Computed values

trigonal Nb$_2$Ru$_7$Co [P3m1, trigonal] / PBEsol / magnetization M 0.08 Bohr magnetons per atom
TiZr2C2 [Immm], +2% biaxial strain in the (001) plane / HSE12 / calculated band gap 0.00 eV